DFT results

ordered Hf0.75Zr0.25O2 (P-4m2) (-1.2% biaxial strain in the (001) plane) was studied in MS2, where its hole mass (harmonic mean over directions) equals 1.201 m_e.
LiGaS2 (P3m1) was studied in DFT (LDA), where its hole mass (harmonic mean over directions) equals 0.820 m_e, its shear modulus (Hill average) equals 19.17 GPa, its Young's modulus (Hill average) equals 50.80 GPa, its elastic constant C11 equals 88.79 GPa and its elastic constant C12 equals 43.04 GPa.
Within GFN1-xTB (tight binding), AlB3N4 (P-4m2) (remark: doubtful) is found to have a hole mass (harmonic mean over directions) of 1.509 m_e.
Ge2CO2 (I-4m2) was studied in revPBE, where its hole mass (harmonic mean over directions) equals 0.694 m_e.
Within WC, AlBN2 (R3m) (-2% biaxial strain in the (0001) plane) (remark: doubtful) is found to have a hole mass (harmonic mean over directions) of 0.712 m_e.
HgZn5S6 (Pm) (on the lattice of HgZn5Se6) was studied in rSCAN, where its hole mass (harmonic mean over directions) equals 0.396 m_e.
Ga7As3Sb4 (Cm) was studied in DFT (r2SCAN) (remark: doubtful: the gap is so narrow that the bands may be inverted), where its hole mass (harmonic mean over directions) equals 0.056 m_e.
Within DFT (LDA), ordered In0.5Ga0.5Se (R3m) (remark: doubtful: the gap is so narrow that the bands may be inverted) is found to have a hole mass (harmonic mean over directions) of 0.104 m_e.
A 2D sheet of AlSe (+1.5% uniaxial strain along a shortest lattice vector, other dimensions held) was studied in DFT (LDA), where its hole mass (harmonic mean over directions) equals 0.721 m_e, its energy relative to the unstrained cell equals 1.441 meV/atom and its uniaxial stress, positive in tension equals 0.643 N/m.
Within DFT (PBEsol), ScPb2SbO6 (P4/mmm) (-1% uniaxial strain along [110]) is found to have a hole mass (harmonic mean over directions) of 0.552 m_e, an energy relative to the unstrained cell of 1.155 meV/atom and a uniaxial stress, positive in tension of -2.568 GPa.
ordered Ga0.25Al0.75P0.25As0.75 (Cm) (+0.8% uniaxial strain along [010]) was studied in DFT (PBE), where its hole mass (harmonic mean over directions) equals 0.217 m_e, its energy relative to the unstrained cell equals 0.482 meV/atom and its uniaxial stress, positive in tension equals 0.868 GPa.
Li4GeCO6 (C2) (at 8 GPa) was studied in DFT (PBEsol), where its hole mass (harmonic mean over directions) equals 1.715 m_e.
Within DFT (PBEsol), orthorhombic BaF2 (Pnma) (remark: doubtful) is found to have a hole mass (harmonic mean over directions) of 2.146 m_e.
ZnPbSn2O6 (Cm) was studied in PW91 (remark: doubtful), where its hole mass (harmonic mean over directions) equals 1.868 m_e.
Ge3Hf3N8 (P-6) was studied in DFT (LDA), where its hole mass (harmonic mean over directions) equals 1.282 m_e.
CuTa3O8 (Pmmn) was studied in DFT (PBEsol) (remark: doubtful), where its hole mass (harmonic mean over directions) equals 5.419 m_e.
Within DFT (PBE), PbSi5Ge6 (C2) is found to have a hole mass (harmonic mean over directions) of 0.103 m_e.
Within DFT (PBE), cubic perovskite CsCdF3 (Pm-3m) (-0.8% biaxial strain in the (001) plane) (remark: doubtful) is found to have a hole mass (harmonic mean over directions) of 1.112 m_e.
Within PBE+D3(BJ), ordered Ge0.5Si0.5O2 (C2) (-1.5% uniaxial strain along [001], other dimensions held) (remark: doubtful) is found to have a hole mass (harmonic mean over directions) of 3.914 m_e.
Within PBE+D3(BJ), Si2GeN4 (P21/m) (-1% uniaxial strain along [010]) is found to have a hole mass (harmonic mean over directions) of 1.206 m_e.
rock-salt MgO was studied in GLLB-SC, where its hole mass (harmonic mean over directions) equals 1.065 m_e.
Within DFT (PBE), YSc3GaN5 (R3m) is found to have a hole mass (harmonic mean over directions) of 0.580 m_e, a shear modulus (Hill average) of 101.6 GPa, a Young's modulus (Hill average) of 258.1 GPa, an elastic constant C11 of 353.5 GPa and an elastic constant C12 of 121.1 GPa.
Within GFN1-xTB (tight binding), ordered Hf0.25Ti0.75O2 (Pm) (-2% biaxial strain in the (001) plane) (remark: doubtful: it relaxed to a cell whose proportions differ from the given one's by over 8%) is found to have a hole mass (harmonic mean over directions) of 1.991 m_e, an energy relative to the unstrained cell of 1.170 meV/atom and a mean in-plane stress, positive in tension of -0.180 GPa.
Ge2Sc2Te5 (P-3m1) (+3% uniaxial strain along [1-100]) was studied in optB86b-vdW, where its hole mass (harmonic mean over directions) equals 0.587 m_e.
Within DFT (r2SCAN), zinc-blende AlP (F-43m) (+1.2% uniaxial strain along [110]) is found to have a hole mass (harmonic mean over directions) of 0.363 m_e, an energy relative to the unstrained cell of 1.233 meV/atom and a uniaxial stress, positive in tension of 1.596 GPa.
Within DFT (LDA), SnZnO2 (P21/m) is found to have a hole mass (harmonic mean over directions) of 1.418 m_e.
Within DFT (LDA), In3Se2S (Cm) is found to have a hole mass (harmonic mean over directions) of 0.106 m_e.
Within DFT (PBE), AuLi5Cl6 (R3) (+1.2% uniaxial strain along [0001]) (remark: doubtful) is found to have a hole mass (harmonic mean over directions) of 2.612 m_e.
Within DFT (r2SCAN), LuAlO3 (Imma) (remark: doubtful) is found to have a hole mass (harmonic mean over directions) of 1.144 m_e.
BaCaTi2O6 (P4/mmm) (+5.4% shear strain between [110] and [001]) was studied in r2SCAN+D3(BJ)-ATM (remark: doubtful), where its hole mass (harmonic mean over directions) equals 1.225 m_e.
ordered Mg0.375Zn0.625O (Imm2) (+1.5% biaxial strain in the (010) plane) was studied in DFT (PBE), where its hole mass (harmonic mean over directions) equals 0.844 m_e, its energy relative to the unstrained cell equals 3.404 meV/atom and its mean in-plane stress, positive in tension equals 2.923 GPa.
Within DFT (PBE), GeSi5 (P2/m) is found to have a hole mass (harmonic mean over directions) of 0.199 m_e.